Compound, Symmetry, System, Theory, Remark, Substitution energy [eV]
Li2AgInCl6, R3, "Pb substituting for In, 1 in 4", MACE-MPA-0 (machine-learned potential), -, 0.47
intermetallic Fe11Co2Pt2Ni, "Pmm2, orthorhombic", "substitutional Ga on the Fe site (site 5 of 7), sublattice concentration 1/22", DFT-r2SCAN, -, -0.43
Zr6CoSn2, P-62m, "Sc substituting for Zr (13-fold site), 1 in 18", MACE-MPA-0 (machine-learned potential), -, 0.03
magnesium zinc sulfide (MgZn6S7), "R3m, rhombohedral", "substitutional As on the S site (site 7 of 7), sublattice concentration 1/21", DFT-PBEsol, -, 3.42
intermetallic Ba2SrMg, "P4/mmm, tetragonal", "substitutional Pb on the Mg site, sublattice concentration 1/8", DFT-PBEsol, -, -1.28
intermetallic ScZrRh2, "P4/mmm, tetragonal", "substitutional W on the Sc site, sublattice concentration 1/8", DFT-r2SCAN, -, 2.85
Sc4AsSb3, "Cmmm, orthorhombic", "substitutional Ge on the As site, sublattice concentration 1/4", PET-OMat-S (machine-learned potential), -, 1.41
MgLa2Cu4Si3, C222, "Al substituting for Si (5-fold site), 1 in 9", DFT (LDA), doubtful: it includes the strain energy of another functional's geometry, 0.62
gallium aluminum arsenide (Ga5Al3As8), "R3m, rhombohedral", "substitutional Pb on the Al site (site 2 of 3), sublattice concentration 1/9", WC, doubtful: it includes the strain energy of another functional's geometry, 2.06
titanium tin platinum selenide (TiSnPt2Se8), "P-1, triclinic", "substitutional Nb on the Pt site, sublattice concentration 1/4", DFT-HSE06, doubtful: it includes the strain energy of another functional's geometry, -0.64
Al3PAsSb, C2221, "Sn substituting for Al (next to 2 P and 2 Sb), 1 in 12", DFT-r2SCAN, -, 1.78
TiSn3S6Se2, "R-3m, rhombohedral", "substitutional Sb on the Se site, sublattice concentration 1/4", MACE-MPA-0+D3(BJ) (machine-learned potential), -, 1.11
RhIn5, I4/mcm, "Pb substituting for In (10-fold site), 1 in 20", DFT-HSE06, doubtful: it includes the strain energy of another functional's geometry, 0.55
tin germanide (Sn3Ge2), "Cm, monoclinic", "substitutional Sb on the Ge site (next to 3 Ge and 1 Sn), sublattice concentration 1/12", DFT-r2SCAN, doubtful, 0.22
cesium nickel sulfide (Cs2Ni3S4), "P6_3/mmc, hexagonal", "substitutional Li on the Ni site, sublattice concentration 1/12", DFT-PBEsol, -, -0.38
Zn2SnSiN4, "Pmn2_1, orthorhombic", "substitutional Ga on the Si site, sublattice concentration 1/4", MS-B86bl, doubtful: it includes the strain energy of another functional's geometry, 3.60
NaBTiO4, I-4, "Zn substituting for B, 1 in 5", r²SCAN+D3(BJ), doubtful: it includes the strain energy of another functional's geometry, 5.29
intermetallic Ba2Ag4InSn3, "C222, orthorhombic", "substitutional Ge on the Sn site (5-fold site), sublattice concentration 1/9", DFT (LDA), doubtful: it includes the strain energy of another functional's geometry, 0.09
H3Sn2PCO3Cl2, P-1, "Ge substituting for P, 1 in 4", r²SCAN+rVV10, doubtful: it includes the strain energy of another functional's geometry, 3.73
intermetallic Cu3Zn, "I4/mmm, tetragonal", "substitutional Au on the Cu site (site 2 of 2), sublattice concentration 1/24", r²SCAN+rVV10, -, -0.07
Mg14InGa, P4/mmm, "Li substituting for Ga, 1 in 4", DFT-HSE06, -, 0.35
rubidium potassium gold sulfide (RbKAu2S2), "Amm2, orthorhombic", "substitutional P on the S site (6-fold site), sublattice concentration 1/8", DFT-r2SCAN, -, 1.61
chalcopyrite magnesium silicon phosphide, -, "substitutional Ca on the Mg site, sublattice concentration 1/10", PBEsol+D3(BJ), doubtful: it includes the strain energy of another functional's geometry, -0.43
intermetallic ScHfIrRh, "F-43m, cubic", "substitutional Ag on the Rh site, sublattice concentration 1/8", DFT-HSE06, -, 1.98
Pd5CdP, P4/mmm, "Se substituting for P, 1 in 4", TM, doubtful: it includes the strain energy of another functional's geometry, 1.24
β-Ga2Se3, Cc, "P substituting for Ga (site 2 of 2), 1 in 12", r²SCAN+rVV10, doubtful: it includes the strain energy of another functional's geometry, 2.68
magnesium cadmium sulfide (MgCdS2), "P-4m2, tetragonal", "substitutional Cu on the Mg site, sublattice concentration 1/8", DFT-PBEsol, -, 3.21
Zr2IBr5, "Amm2, orthorhombic", "substitutional Te on the I site, sublattice concentration 1/4", r²SCAN+D3(BJ), -, 0.65
B2 RuAl, Pm-3m, "Lu substituting for Ru, 1 in 16", r²SCAN+SOC, -, 1.00
intermetallic Ti2Rh, "I4/mmm, tetragonal", "substitutional Au on the Ti site, sublattice concentration 1/18", DFT-r2SCAN, -, 0.92
intermetallic Ni2InBi, "P-6m2, hexagonal", "substitutional Sn on the Bi site (site 1 of 2), sublattice concentration 1/9", DFT-HSE06, doubtful: it includes the strain energy of another functional's geometry, -0.50
huanzalaite (magnesium tungstate), -, "substitutional In on the Mg site, sublattice concentration 1/4", r²SCAN+D3(BJ)-ATM, -, 4.15